First-principles data

With r2SCAN, we obtain for BaAu2O2 in I4_1/amd, No. 141 an energy of formation of -1.3 eV/atom.